DFT results

Q: What does r2SCAN+rVV10 give for hexagonal graphite (carbon) ((0001) in-plane biaxial strain of -1%)?
A: The lowest ω_opt(Γ) (< 0 if imaginary) is 48.67 cm⁻¹.

Q: What does DFT (PBEsol) give for ordered NiZnSb₀.₅As₀.₅ (No. 99) (uniaxially strained by -1.5% along [001])?
A: The lowest ω_opt(Γ) (< 0 if imaginary) is 90.62 cm⁻¹.

Q: What does DFT (PBE) give for orthorhombic barium diiodide (No. 62) (uniaxially strained by +0.75% along [100])?
A: The lowest ω_opt(Γ) (< 0 if imaginary) is 16.51 cm⁻¹ and the direction-averaged optical dielectric constant is 4.208.

Task: estimate the RPBE result for BaCaHfTiO6 (F-43m).
Answer: lowest ω_opt(Γ) (< 0 if imaginary) -145.9 cm⁻¹

Q: What does MACE-MPA-0 (machine-learned potential) give for Hg₃STe₂ (No. 164)?
A: The lowest ω_opt(Γ) (< 0 if imaginary) is -86.79 cm⁻¹.

Q: What does SevenNet-0 (machine-learned potential) give for Ti₂Ta₂NbNi₅ (No. 123)?
A: The lowest ω_opt(Γ) (< 0 if imaginary) is 40.57 cm⁻¹.

Q: What does PET-OMAD-S (machine-learned potential) give for Au₃Cd (No. 221)?
A: The lowest ω_opt(Γ) (< 0 if imaginary) is 71.22 cm⁻¹.

Q: What does DFT (PBEsol) give for HfSnO₄ (No. 166) (at 7.5 GPa)?
A: The lowest ω_opt(Γ) (< 0 if imaginary) is 118.4 cm⁻¹, the direction-averaged optical dielectric constant is 5.301, the long-wavelength index of refraction (isotropic average) is 2.303 and the linear birefringence (e-ray index minus o-ray index) is -0.051.

Task: estimate the PET-OMat-S (machine-learned potential) result for BaTi2HfO6 (P4/mmm).
Answer: lowest ω_opt(Γ) (< 0 if imaginary) -136.9 cm⁻¹

Q: What does r2SCAN meta-GGA give for CdZn3S4 (P3m1)?
A: The lowest ω_opt(Γ) (< 0 if imaginary) is 41.32 cm⁻¹.

Q: What does SevenNet-0 (machine-learned potential) give for Ni4MnAl3 (Im-3m)?
A: The lowest ω_opt(Γ) (< 0 if imaginary) is -47.16 cm⁻¹.

Task: estimate the DFT (PBEsol) result for GaAl₂ (No. 164) ((0001) in-plane biaxial strain of -1.2%) (remark: doubtful: the k-mesh, or the interpolation on it, may be too coarse).
Answer: lowest ω_opt(Γ) (< 0 if imaginary) 69.22 cm⁻¹